DFT results

At the r2SCAN+rVV10 level, ZnIn₂Te₃S (P1, No. 1) shows an rms displacement of Te along the a axis at 298 K of 0.118 Å, an rms displacement of Te along the b axis at 298 K of 0.117 Å, an rms thermal displacement of Te atoms parallel to c at 298 K of 0.116 Å, an rms displacement of S along the a axis at 298 K of 0.121 Å, an rms displacement of S along the b axis at 298 K of 0.123 Å and an rms thermal displacement of S atoms parallel to c at 298 K of 0.118 Å.
At the r2SCAN + spin-orbit coupling level, Cr₂Ni₃Rh₃ (Pmmm, No. 47) shows a mL(Cr) with spins along the c direction of -0.004 μB and a Cr orbital magnetic moment (spin quantization axis along b) of 0.003 μB.
At the r2SCAN + spin-orbit coupling level, tsumoite (bismuth monotelluride) (remark: The undoped crystal's own electrons and holes change the coefficient by 10 μV/K or more up to 10²⁰ per cm³ at 300 K, up to 10²⁰ at 600 K and up to 10²⁰ at 900 K, and the second set's often at heavier doping and lower temperature too. Those values, of which some even have their sign reversed, hang on the overlap, and on giving electrons and holes the same relaxation time. r2SCAN can close a real gap. HSE06 gives these bands no gap) shows a conductivity-to-relaxation-time ratio (undoped, c direction, 300 K) of 1.3 ×10¹⁸ per Ω m s, a conductivity-to-relaxation-time ratio (undoped, c direction, 600 K) of 2.2 ×10¹⁸ per Ω m s and a conductivity-to-relaxation-time ratio (undoped, c direction, 900 K) of 4.1 ×10¹⁸ per Ω m s.
At the r2SCAN+U level, Na₂NiOsO₆ (P2₁/c, No. 14) shows a Vzz at the Os nucleus of 0.69 ×10²¹ V/m², a (Vxx − Vyy)/Vzz at the Os site of 0.13, an Os NQCC (absolute value) of 14.2 MHz and an Os NQR frequency ν_NQR (highest line) of 7.14 MHz.
According to hybrid DFT (HSE06), Co₂FeO₄ (iron cobaltite) (P4₁22, No. 91) has a calculated smallest direct band-gap energy Eg,dir of 3.26 eV.
According to r2SCAN+U, Rb₂CaEuSb₂ (P-4m2, No. 115) has an antiferromagnetic ordering temperature of 13 K.
At the r2SCAN + spin-orbit coupling level, Mn₄Fe₂Ga₃ (P-3m1, No. 164) shows a magnetocrystalline anisotropy constant of 0.24 MJ/m³, a magnetocrystalline energy of 0.030 meV per magnetic atom, a magnetocrystalline anisotropy field μ₀H_A of 0.33 T, a magnetic hardness parameter √(K/(μ₀M_s²)) of 0.30 and an upper bound on (BH)_max of 391 kJ/m³.
At the r2SCAN with HSE06 band edges level, a substitutional chromium impurity at the scandium site in zircon scandium vanadate (under the most favorable growth conditions for the defect) shows a formation energy (charge +1, Fermi level at VBM) of -0.03 eV.
According to r2SCAN + spin-orbit coupling, CrIr3 (Pmmn) has a magnetocrystalline anisotropy constant of 3.88 MJ/m³ and a magnetocrystalline energy of 1.3 meV per magnetic atom.
According to r2SCAN+U, WP₃O₉ (Cc, No. 9) (temp. 300 K) has a phonon thermal conductivity (κph) of 1.1 W m-1 K-1, a lattice contribution to thermal conductivity in the isotopically pure limit of 1.1 W m-1 K-1, a lattice thermal diffusivity αL of 0.57 mm²/s and a mode-heat-capacity-weighted average anharmonic linewidth as a percentage of frequency of 4.5.
According to r2SCAN + spin-orbit coupling, Cr₂MnZn (P4mm, No. 99) has a mL(Mn) with spins along the c direction of 0.008 μB and an orbital moment μL of Mn for spins parallel to the a axis of 0.008 μB.
At the DFT (r2SCAN) level, recoil-free γ-ray resonance absorption by iridium-193 in CaIrGaAl₃ (Pmma, No. 51) shows a quadrupole splitting (QS) at the Ir site of 1.11 mm/s, a Vzz at the Ir nucleus of 6.86 ×10²¹ V/m² and a (Vxx − Vyy)/Vzz at the Ir site of 0.53.